- monoclinic BiPd4Pt (No. 12): MS0 DOS near EF (about ±0.2 eV) 0.697 states/eV per atom
- (010) orthorhombic NbScP surface (No. 62), 5.3 Å film: r²SCAN DOS near EF (about ±0.2 eV) 0.657 states/eV per atom
- hexagonal Sc2SbSe (No. 187): r²SCAN DOS near EF (about ±0.2 eV) 0.444 states/eV per atom, mean Fermi speed 4.336 10⁵ m/s
- (100) orthorhombic Al5AuPtSr surface (No. 44), 10.3 Å film: r2SCAN+D3(BJ)-ATM DOS near EF (about ±0.2 eV) 0.383 states/eV per atom
- (001) tetragonal SnHf2 surface (No. 139), 9.6 Å film: rev-vdW-DF2 DOS near EF (about ±0.2 eV) 1.477 states/eV per atom
- Au2Ni, (001)-oriented film, about 13 Å thick, with Pd for the outermost Au: r²SCAN DOS near EF (about ±0.2 eV) 0.634 states/eV per atom, spin polarization ratio near the Fermi energy -54.90 %, largest atomic spin magnetic moment 0.901 μB
- RhLaSb2, (100)-oriented film, about 13 Å thick (on the ordered crystal's own axes), with Lu for the outermost La: rev-vdW-DF2 DOS near EF (about ±0.2 eV) 0.662 states/eV per atom
- BaAuZnIn (R3m), (11-20) surface, 6.8 Å film: optPBE-vdW (remark: doubtful) DOS near EF (about ±0.2 eV) 0.749 states/eV per atom